Simulation summary

Task: estimate the PBEsol result for Si: silicon with 1 As and 1 B added, and 3 Si removed, structure fcd8ff.
Answer: energy from the start 0.73 eV